the gas-phase reaction WCl5 + HOSiH2OSiH2OH → W(OSiH2OSiH2OH)Cl4 + HCl, path: proton relay through the neighboring OH; second reactant: a molecular model of a pair of neighbouring silanols; surface modeled: silica by PW6B95-D3(BJ)//ωB97X-D3(BJ) (remark: not checked against measurements; the direct proton transfer may be lower; strong spin-orbit coupling is left out) => ΔH‡(298 K) relative to separated reactants on the doublet surface -39.3 kJ mol⁻¹
gas-phase reaction Al(CH3)2F → Al(CH2)F + CH4 by r²SCAN+rVV10//PBE0-D3(BJ) (remark: the same calculation in ωB97M-V missed its lab check on main-group barriers) => Eyring activation enthalpy at 298 K (single step) 318.4 kJ mol⁻¹
gas-phase reaction ZnMe(OEt) → ZnHMe + MeCHO by CCSD(T)//PBE0-D3(BJ) (remark: not checked against measurements) => one-step enthalpy of the transition state relative to the reactants at 298 K 142.9 kJ mol⁻¹
gas-phase reaction MoH2Cp2 + SiCl(OSiH3)3 → MoH2CpCl + Si(OSiH3)3(cyclo[CHCHCHCHCH]), second reactant: a molecular model of a chloride; surface modeled: silica by PBE0-D3(BJ)//ωB97X-D3(BJ) (remark: not checked against measurements; the saddle lies below the separated products) => ΔH‡(298 K) relative to separated reactants on the singlet surface 176.2 kJ mol⁻¹
the gas-phase ligand exchange Cu(dmap)2 + AlH3 → CuH(dmap) + AlH2(dmap), dmap: 1-dimethylamino-2-propoxide by PBE0-D3(BJ)//ωB97X-D3(BJ) (remark: not checked against measurements; the saddle lies below the separated products) => ΔH‡(298 K) relative to separated reactants on the doublet surface -179.7 kJ mol⁻¹
gas-phase reaction BCl2(NHEt) → BHCl2 + HN=CHMe by ωB97M(2)//PBE0-D3(BJ) (remark: not checked against measurements) => one-step enthalpy of the transition state relative to the reactants at 298 K 245.4 kJ mol⁻¹
the gas-phase reaction Ga(OEt)3 → GaH(OEt)2 + MeCHO by r²SCAN-D4//PBE0-D3(BJ) (remark: not checked against measurements) => one-step enthalpy of the transition state relative to the reactants at 298 K 134.4 kJ mol⁻¹
gas-phase reaction CoCp(CO)2 + SiH(NH2)3 → CoH(CO)2 + Si(NH2)3(cyclo[CHCHCHCHCH]), second reactant: a molecular model of a hydride on nitride; surface modeled: silicon nitride by r²SCAN-D4//ωB97X-D3(BJ) (remark: not checked against measurements; the saddle lies below the separated products; another of the model's groups binds in the highest saddle, which may lie too low; part of the path wasn't followed, so the barrier may be higher) => ΔH‡(298 K) relative to separated reactants on the singlet surface 152.1 kJ mol⁻¹
gas-phase reaction Nb(N(CH3)2)5 → NbH(N(CH3)2)4 + CH3NCH2 by optB88-vdW//PBE0-D3(BJ) (remark: the same calculation in ωB97M-V missed its lab check on main-group barriers; the saddle lies below the separated products) => Eyring activation enthalpy at 298 K (single step) 140.4 kJ mol⁻¹
gas-phase reaction Ta(OtBu)5 + H2O → Ta(OH)(OtBu)4 + tBuOH by ωB97M(2)//PBE0-D3(BJ) (remark: not checked against measurements; the saddle lies below the separated products; the reactants first form a complex; the barrier from the reactants' complex may be much higher) => single-step enthalpy of the transition state relative to separated reactants at 298 K -22.5 kJ mol⁻¹
exchange reaction ZrCl4(g) + SiH2I2(g) → ZrCl3I(g) + SiH2ClI(g) by PBE0-D3(BJ)//ωB97X-D3(BJ) (remark: not checked against measurements) => ΔH‡(298 K) relative to separated reactants on the singlet surface 68.8 kJ mol⁻¹
gas-phase reaction SbH2(nPr) → SbH3 + propene by ωB97M-V//PBE0-D3(BJ) (remark: not checked against measurements) => one-step enthalpy of the transition state relative to the reactants at 298 K 254.0 kJ mol⁻¹, one-step free-energy barrier, ΔG‡, at T = 298 K and p = 1 bar 253 kJ mol⁻¹, one-step free-energy barrier, ΔG‡, at T = 500 K and p = 1 bar 252 kJ mol⁻¹, one-step free-energy barrier, ΔG‡, at T = 700 K and p = 1 bar 250 kJ mol⁻¹
abstraction IrCl3(g) + SiH3(g) → IrCl2(g) + SiH3Cl(g) by PBE0-D3(BJ)//ωB97X-D3(BJ) (remark: the same calculation in ωB97M-V missed its lab check on activation energies; strong spin-orbit coupling is left out) => ΔH_act at 298 K (quartet PES, separated reactants as zero) -188.4 kJ mol⁻¹
gas-phase reaction SnMe3(NiPr2) → SnMe3(NHiPr) + propene by ωB97M-V//PBE0-D3(BJ) (remark: not checked against measurements) => one-step enthalpy of the transition state relative to the reactants at 298 K 249.8 kJ mol⁻¹, one-step free-energy barrier, ΔG‡, at T = 298 K and p = 1 bar 253 kJ mol⁻¹, one-step free-energy barrier, ΔG‡, at T = 500 K and p = 1 bar 254 kJ mol⁻¹, one-step free-energy barrier, ΔG‡, at T = 700 K and p = 1 bar 255 kJ mol⁻¹
gas-phase reaction Hf(NMe2)4 + H2O → Hf(NMe2)3(OH) + HNMe2 by ωB97M(2)//PBE0-D3(BJ) (remark: not checked against measurements; the reactants first form a complex; the barrier from the reactants' complex may be much higher) => single-step enthalpy of the transition state relative to separated reactants at 298 K -25.9 kJ mol⁻¹
gas-phase reaction TiMe4 + H2O → TiMe3(OH) + CH4 by ωB97M-V//PBE0-D3(BJ) (remark: not checked against measurements; the barrier from the reactants' complex may be much higher) => single-step enthalpy of the transition state relative to separated reactants at 298 K 12.8 kJ mol⁻¹, activation Gibbs energy ΔG‡ at 298 K and 1 bar for a single step, with separated reactants as the zero of energy 59 kJ mol⁻¹, activation Gibbs energy ΔG‡ at 500 K and 1 bar for a single step, with separated reactants as the zero of energy 88 kJ mol⁻¹, activation Gibbs energy ΔG‡ at 700 K and 1 bar for a single step, with separated reactants as the zero of energy 117 kJ mol⁻¹
the gas-phase protolysis MoCp(CO)2(NO) + HI → MoI(CO)2(NO) + CpH by r²SCAN-D4//ωB97X-D3(BJ) (remark: the same calculation in ωB97M-V missed its lab check on activation energies; the saddle lies below the separated products) => ΔH‡(298 K) relative to separated reactants on the singlet surface 74.0 kJ mol⁻¹
gas-phase oxygen atom transfer reaction MoI4 + N2O → MoOI4 + N2 by ωB97M-V//ωB97X-D3(BJ) (remark: this method missed its lab check on activation energies; spin-contaminated) => ΔH‡(298 K) relative to separated reactants on the singlet surface 154.0 kJ mol⁻¹
gas-phase reaction Mo(OtBu)6 + NH3 → Mo(NH2)(OtBu)5 + tBuOH by ωB97M-V//PBE0-D3(BJ) (remark: not checked against measurements; the barrier from the reactants' complex may be much higher) => single-step enthalpy of the transition state relative to separated reactants at 298 K 178.4 kJ mol⁻¹, activation Gibbs energy ΔG‡ at 298 K and 1 bar for a single step, with separated reactants as the zero of energy 237 kJ mol⁻¹, activation Gibbs energy ΔG‡ at 500 K and 1 bar for a single step, with separated reactants as the zero of energy 275 kJ mol⁻¹, activation Gibbs energy ΔG‡ at 700 K and 1 bar for a single step, with separated reactants as the zero of energy 311 kJ mol⁻¹
gas-phase reaction Al(CH3)3 + B(OH)(OSiH3)2 → Al(OB(OSiH3)2)(CH3)2 + CH4, second reactant: a molecular model of boron's hydroxyl; surface modeled: silica by PBE0-D3(BJ)//ωB97X-D3(BJ) (remark: not checked against measurements) => ΔH‡(298 K) relative to separated reactants on the singlet surface -21.5 kJ mol⁻¹
gas-phase reaction AlMe2Cl + NH3 → AlMeCl(NH2) + CH4 by ωB97M(2)//PBE0-D3(BJ) (remark: not checked against measurements; the barrier from the reactants' complex may be much higher) => single-step enthalpy of the transition state relative to separated reactants at 298 K 22.0 kJ mol⁻¹
the gas-phase reaction Al(N(CH3)2)2(iPr-amd) → AlH(N(CH3)2)(iPr-amd) + CH3NCH2, iPr-amd: N,N'-diisopropylacetamidinate by r²SCAN-D4//PBE0-D3(BJ) (remark: the same calculation in ωB97M-V missed its lab check on main-group barriers) => Eyring activation enthalpy at 298 K (single step) 202.5 kJ mol⁻¹
the gas-phase reaction P(NEt2)3 + NH3 → P(NH2)(NEt2)2 + HNEt2 by ωB97M-V//PBE0-D3(BJ) (remark: not checked against measurements; the barrier from the reactants' complex may be much higher) => single-step enthalpy of the transition state relative to separated reactants at 298 K 210.3 kJ mol⁻¹, activation Gibbs energy ΔG‡ at 298 K and 1 bar for a single step, with separated reactants as the zero of energy 261 kJ mol⁻¹, activation Gibbs energy ΔG‡ at 500 K and 1 bar for a single step, with separated reactants as the zero of energy 294 kJ mol⁻¹, activation Gibbs energy ΔG‡ at 700 K and 1 bar for a single step, with separated reactants as the zero of energy 325 kJ mol⁻¹
gas-phase reaction NbEt5 + H2O → NbEt4(OH) + C2H6 by CCSD(T)//PBE0-D3(BJ) (remark: not checked against measurements; the barrier from the reactants' complex may be much higher) => single-step enthalpy of the transition state relative to separated reactants at 298 K 23.6 kJ mol⁻¹
gas-phase reaction Cu(thd)2 + H2 → CuH(thd) + Hthd, thd: 2,2,6,6-tetramethyl-3,5-heptanedionato by ωB97M(2)//PBE0-D3(BJ) (remark: not checked against measurements; the saddle lies below the separated products; oxidative addition wasn't searched) => single-step enthalpy of the transition state relative to separated reactants at 298 K 132.0 kJ mol⁻¹
the gas-phase reaction Hf(NHEt)(NMe2)3 → HfH(NMe2)3 + HN=CHMe by ωB97M-V//PBE0-D3(BJ) (remark: not checked against measurements; the saddle lies below the separated products) => one-step enthalpy of the transition state relative to the reactants at 298 K 153.4 kJ mol⁻¹, one-step free-energy barrier, ΔG‡, at T = 298 K and p = 1 bar 161 kJ mol⁻¹, one-step free-energy barrier, ΔG‡, at T = 500 K and p = 1 bar 164 kJ mol⁻¹, one-step free-energy barrier, ΔG‡, at T = 700 K and p = 1 bar 166 kJ mol⁻¹
gas-phase reaction Zn(vinyl)2 → ZnH(vinyl) + C2H2 by r²SCAN-D4//PBE0-D3(BJ) (remark: not checked against measurements) => one-step enthalpy of the transition state relative to the reactants at 298 K 217.2 kJ mol⁻¹
gas-phase protolysis MoOCl4 + (CH3)2NNH2 → MoO(CH3N(CH3)NH)Cl3 + HCl by r²SCAN-D4//ωB97X-D3(BJ) (remark: the same calculation in ωB97M-V missed its lab check on activation energies) => ΔH‡(298 K) relative to separated reactants on the singlet surface -50.2 kJ mol⁻¹
homogeneous gas-phase silylation step ZrCl4 + SiHCl3 → Zr(SiCl3)Cl3 + HCl by CCSD(T)//ωB97X-D3(BJ) (remark: not checked against measurements; its basis overbinds saddles with such heavy atoms, so the barrier is probably too low) => ΔH‡(298 K) relative to separated reactants on the singlet surface 196.4 kJ mol⁻¹
gas-phase reaction WCl5 + Si(OH)(OSiH3)3 → W(OH)Cl4 + SiCl(OSiH3)3, second reactant: a molecular model of a lone silanol; surface modeled: silica by ωB97M-V//ωB97X-D3(BJ) (remark: not checked against measurements; strong spin-orbit coupling is left out) => ΔH‡(298 K) relative to separated reactants on the doublet surface 18.3 kJ mol⁻¹
gas-phase reaction AlH2Cp → AlH + CpH by r²SCAN+rVV10//PBE0-D3(BJ) (remark: the same calculation in ωB97M-V missed its lab check on main-group barriers; the saddle lies below the separated products; a bond opens before this saddle, over an unknown barrier) => Eyring activation enthalpy at 298 K (single step) 196.2 kJ mol⁻¹
gas-phase reaction SeBr2 + H2O → SeBr(OH) + HBr by PBE0-D3(BJ) (remark: not checked against measurements; the barrier from the reactants' complex may be much higher) => single-step enthalpy of the transition state relative to separated reactants at 298 K 85.0 kJ mol⁻¹, ΔS‡ (298 K, 1 bar), one step, relative to separated reactants -145 J/(mol K)